Computed values

[DFT-r2SCAN] SrPtS2O in Cmcm: calculated smallest direct gap = 0.799 eV
[DFT-PBEsol] tetragonal Cl₅STaTl₂ in I4mm: formation energy = -1.16 eV/atom
[r²SCAN+rVV10] Sn4S3Se in Amm2: volume = 24.6 Å³/atom
[DFT-HSE06] Cs2UO4 in Cmmm, +2% uniaxial strain along [100]: lattice constant a = 9.494 Å, lattice constant b = 11.19 Å, lattice constant c = 3.573 Å, density = 4.970 g/cm³, mean distance to the nearest neighbour = 2.294 Å, shortest distance from Cs to its first shell of neighbours = 2.992 Å [expt.: unstrained Cs2UO4 (I4/mmm): density 6.57 g/cm³ (ceramic, 298 K, theoretical density from X-ray lattice parameters, hot-pressed sample, powder XRD)]
[DFT (LDA)] Co3CuSn4 in P3m1: magnetic moment = 0.42 μB/atom
[DFT-PBEsol] tetragonal SrTe₃ in P-42₁m: volume = 31.3 Å³/atom
[PET-OMat-S+D3(BJ) (machine-learned potential)] hexagonal Ne in P6₃/mmc, under 1.5 GPa pressure (remark: doubtful: it relaxed to a cell whose proportions differ from the given one's by over 8%): elastic constant C44 = 12.33 GPa, Poisson's ratio (Hill average) = 0.278
[DFT-PBEsol] tetragonal Ca₂CsKSb₂ in P4mm: refractive index at 193 nm = 0.904, extinction coefficient at 193 nm = 1.109, long-wavelength refractive index (mean over directions) = 2.527
[DFT-r2SCAN] tetragonal Al₃MnNi₂ in P4/mmm (remark: not the ground state; doubtful): volume = 12.4 Å³/atom
[DFT (LDA)] InGa4AlP6 in Pmm2 (remark: doubtful: it includes the strain energy of another functional's geometry): formation energy = -0.39 eV/atom
[DFT-PBEsol] orthorhombic Ge₆NbV₂ in C222, biaxially strained by -2.25% in the (010) plane: volume = 14.4 Å³/atom
[MN15-L] tetragonal Al₅FeMn₄ in P4/mmm (remark: doubtful): density of states within about 0.2 eV of the Fermi level = 0.471 states/eV per atom, spin polarisation near the Fermi level = -18.09 %, largest spin moment on one atom = 3.506 μB
[PET-MAD-S 1.6 (machine-learned potential)] hexagonal C₂CdPbZr₄ in P-6m2: shear modulus (Hill average) = 53.57 GPa, Young's modulus (Hill average) = 136.2 GPa, elastic constant C11 = 202.3 GPa, elastic constant C12 = 51.42 GPa, elastic constant C13 = 54.30 GPa, elastic constant C33 = 171.1 GPa
[r²SCAN+D3(BJ)] monoclinic SSb₂SeTe in C2/m, biaxially strained by -1% in the (100) plane: energy relative to the unstrained cell = 1.722 meV/atom, mean in-plane stress, positive in tension = -0.977 GPa
[WC] cubic F₆PbRbRh in F-43m: hole mass (harmonic mean over directions) = 5.505 m_e
[DFT-PBEsol] Rb2VBr5 in I4mm: spin polarisation near the Fermi level = 100 %, largest spin moment on one atom = 1.864 μB
[DD-r²SCANH] rhombohedral CsF₆Ta in R-3: calculated band gap = 12.99 eV
[DFT-r2SCAN] BaLaNO in R3m, -0.8% biaxial strain in the (0001) plane: volume = 19.7 Å³/atom
[DFT-PBEsol] TiAg5 in Cmmm: volume = 16.6 Å³/atom
[HSE03] Rh8AgAu in P2/m: calculated band gap = 0.00 eV
[PET-OMat-S (machine-learned potential)] orthorhombic BCu₂GaSe₄ in Ama2 (remark: without LO-TO splitting): highest zone-center phonon = 610 cm-1
[SCAN] tetragonal Ni₂PdRhSi₂ in P4mm: density of states within about 0.2 eV of the Fermi level = 0.325 states/eV per atom
[DFT-PBEsol] orthorhombic CuLa₂O₄, +3% uniaxial strain parallel to [010]: density of states within about 0.4 eV of the Fermi level = 0.137 states/eV per atom, energy relative to the unstrained cell = 6.462 meV/atom, uniaxial stress, positive in tension = 5.371 GPa
[AM05] trigonal Cd₃HfRh₈ in P3m1: formation energy = -0.18 eV/atom
[r²SCAN+rVV10] tetragonal CaNi₂Sb₂ in P4/nmm: density of states within about 0.2 eV of the Fermi level = 0.530 states/eV per atom
[AM05] monoclinic Bi₃LiO₈ in C2/m: density of states within about 0.4 eV of the Fermi level = 0.133 states/eV per atom
[DFT-r2SCAN] Tl2NbO3F in I4mm, -1.5% uniaxial strain along [100], other dimensions held (remark: doubtful): electron effective mass = 0.48 m_e
[DFT-r2SCAN] monoclinic As₄Hf₃Rh₄Ti in Pm, cell parameters taken from Hf₃TiRh₄Si₄: mean distance to the nearest neighbour = 2.509 Å, mean distance from the As site to its 9 nearest neighbours = 2.616 Å
[HSE12s] Ba2TaO4 in I4/mmm, +1.6% uniaxial strain along [001]: calculated band gap = 0.00 eV
[DFT-PBEsol] orthorhombic Cu₄GdSc in Pnnm: formation energy = -0.21 eV/atom
[DFT-r2SCAN] tetragonal HfNbZn₆ in P4/mmm: lattice constant a = 3.949 Å, lattice constant c = 7.903 Å, density = 8.944 g/cm³, mean distance to the nearest neighbour = 2.766 Å
[v2-sregTM] tetragonal MgMnSn in P4/nmm, alternating spin-up and spin-down (001) planes: magnetic moment = 0.00 μB/atom